Computed values

With rev-vdW-DF2, we obtain for GeTeSe in P21/m a heat of formation of -0.10 eV atom⁻¹.